1. Ti3OsB4 (Pmmm): derived from Eliashberg theory (on r2SCAN's linear response, with PBEsol's spin-orbit correction) clean-limit depairing current density 0.00 MA/cm²
2. RbNi4Sb2 (R-3m): derived from Eliashberg theory (on r2SCAN's linear response, with PBEsol's spin-orbit correction) clean-limit depairing current density 0.00 MA/cm²
3. Hf8N5 (P-4m2): derived from Eliashberg theory (on r2SCAN's linear response, with PBEsol's spin-orbit correction) clean-limit depairing current density 13.4 MA/cm²